DFT results

NbV2Ga3 in Cmmm by r2SCAN -> ΔEf -0.3 eV/atom
C22H12F8N6NiO2 in No. 2 by r2SCAN+rVV10 shifted to the HSE06 gap -> absorption threshold for vertical transitions at α = 1 μm⁻¹ 2.88 eV, calculated excess of the optical onset over the energy gap 0.01 eV, absorption threshold for vertical transitions at α = 10 μm⁻¹ 2.90 eV, absorption coefficient at 589 nm from direct transitions 0.00 per μm, ideal solar cell efficiency for a 0.5 μm thick absorber with direct absorption only 5.3 %
BrCu6LuO8 in No. 225 by r2SCAN -> interband imaginary permittivity ε″ at 3 eV 4.4, interband imaginary permittivity ε″ at 5 eV 2.0
CuO3P in No. 148 by r2SCAN + SOC -> energy separation of the spin-split valence bands 0.00 meV, valence-band spin-splitting coefficient α 0.00 eV Å, conduction-band spin splitting 0.00 meV, conduction band spin splitting parameter αc 0.00 eV Å
Ba3ThF10 in Cmcm by r2SCAN -> 5p-projected electron count per Ba site in the occupied bands 5.9, centroid of the occupied Ba 5p PDOS (E_VBM = 0) -8.53 eV, 6d-projected electron count per Th site in the occupied bands 1.2, centroid of the occupied Th 6d PDOS (E_VBM = 0) -2.33 eV, 5f-projected electron count per Th site in the occupied bands 0.6, centroid of the occupied Th 5f PDOS (E_VBM = 0) -1.46 eV
F6ReTl2 in No. 164 by r2SCAN -> nearest-neighbour Re–F distance 1.96 angstrom, nearest-neighbour Tl–F distance 2.90 angstrom
Sr2Au3Zn4Al in P-4m2 by r2SCAN -> R at λ = 450 nm 66 %, R at λ = 550 nm 71 %, R at λ = 633 nm 70 %, R at λ = 650 nm 70 %
K2Co3(SO4)3(OH)2·2H2O in No. 36 by r2SCAN+U shifted to the HSE06 gap -> a-axis refractive index at 589 nm 1.64, refractive index along the b axis at 589 nm 1.62, n (E ∥ c, λ = 589 nm) 1.63
AlBe2Zr2 in No. 127 by r2SCAN -> R at λ = 450 nm 54 %, R at λ = 550 nm 56 %, R at λ = 633 nm 57 %, R at λ = 650 nm 57 %
Cs2UNb3O12 in R-3m by HSE06 -> calculated Eg^dir 0.39 eV
Ba2CuF2Te2 in No. 115 by r2SCAN+rVV10 -> K0 49 GPa
Pt12VZn3 in No. 123 by r2SCAN -> magnitude of the V spin magnetic moment with spin-orbit coupling 1.21 Bohr magnetons
Bi2La4SnTe in No. 119 by r2SCAN+rVV10 -> stiffness coefficient c11 133 GPa, stiffness coefficient c12 13.7 GPa, stiffness coefficient c13 13.9 GPa, stiffness coefficient c33 134 GPa, stiffness coefficient c44 18.7 GPa, stiffness coefficient c66 16.9 GPa
Cl6FeHf in No. 15 by r2SCAN+U+rVV10 -> density ρ 3.74 g cm⁻³
ordered Cs0.4Li0.6I in No. 12 by r2SCAN+rVV10 -> hole effective mass at 4° from the c axis 0.59 m_e, effective hole mass at right angles to that direction 3.4 m_e
Ga10O20PdSr3 in No. 12 by r2SCAN shifted to the HSE06 gap -> RI (long-wavelength limit) 1.85, ε∞ 3.43, n at 589 nm 1.89, Δn(λ → ∞) 0.070, birefringence at 589 nm 0.080, Abbe number 30